compound, symmetry, method, remark, result
InTeI, P2_1/c, r2SCAN+rVV10 shifted to the HSE06 gap, -, "computed E_onset − E_g 0.14 eV; E_onset (direct absorption, α = 10/μm) 2.87 eV; absorption coefficient at 589 nm from direct transitions 0.00 per μm; maximum theoretical PV efficiency for a 0.5-micrometer-thick absorber (direct absorption only) 11.4 %"
Ag15In4Ga, P4/mmm, r2SCAN meta-GGA, -, Im ε_inter at ħω = 0.5 eV 28; Im ε_inter at ħω = 0.75 eV 26; Im ε_inter at ħω = 1 eV 25; Im ε_inter at ħω = 1.25 eV 20; Im ε_inter at ħω = 1.5 eV 16; Im ε_inter at ħω = 2 eV 6.3
Mg2Au8Zn, Immm, r2SCAN meta-GGA, -, optical absorption per unit volume of a small spherical particle in water between 400 and 700 nm 22 μm²/μm³; optical absorption per unit volume of a small spherical particle in water between 700 and 1350 nm 1.9 μm²/μm³
SrZrAs2, R-3m, r2SCAN+rVV10, -, zz component of the Sr electric-field-gradient tensor in its principal axis system -1.42 ×10²¹ V/m²; asymmetry parameter η of the Sr EFG tensor 0.00; Sr quadrupolar coupling constant C_Q (absolute value) 10.4 MHz; position of the highest-frequency peak in the strontium NQR spectrum 1.74 MHz; zz component of the Zr electric-field-gradient tensor in its principal axis system -1.97 ×10²¹ V/m²; asymmetry parameter η of the Zr EFG tensor 0.00
Ta7B4C4, Immm, r2SCAN meta-GGA, -, elastic stiffness C44 198 GPa; elastic stiffness C55 183 GPa; elastic stiffness C66 294 GPa
YNi3As2, P-3m1, r2SCAN meta-GGA, -, Y 4d electron count per atom (filled states) 2.3; occupied Y 4d band centre relative to E_F -3.06 eV; Ni 3d electron count per atom (filled states) 8.9; occupied Ni 3d band centre relative to E_F -2.13 eV; As 4s electron count per atom (filled states) 1.6; occupied As 4s band centre relative to E_F -12.45 eV
TlMnPuCl6, P-31c, r2SCAN+U+rVV10, -, net magnetization 0.00 μ_B/atom
BaSrSiO4, P21/m, r2SCAN meta-GGA, -, effective hole mass m_h parallel to [101] 3.1 m_e; effective hole mass parallel to b 8.6 m_e
Cs2TiF6, Fm-3m, r2SCAN meta-GGA, -, formation energy -3.54 eV per atom
Rb3HoY2Te6, C2/m, r2SCAN+rVV10, 4f levels left out, energy above the hull (EAH) 0.0 meV atom⁻¹; crystal density 5.16 g/cm3; SOC-corrected formation energy -1.641 eV per atom
NdRu4B4, I41/acd, r2SCAN meta-GGA, -, Im ε_inter at ħω = 3 eV 17; Im ε_inter at ħω = 5 eV 8.7
Sc3RhGa2AlGe2, Amm2, r2SCAN meta-GGA, -, zz component of the Rh electric-field-gradient tensor in its principal axis system -3.39 ×10²¹ V/m²; asymmetry parameter η of the Rh EFG tensor 0.68; zz component of the Ga electric-field-gradient tensor in its principal axis system -8.26 ×10²¹ V/m²; asymmetry parameter η of the Ga EFG tensor 0.45; Ga quadrupolar coupling constant C_Q (absolute value) 34.2 MHz; position of the highest-frequency peak in the gallium NQR spectrum 17.6 MHz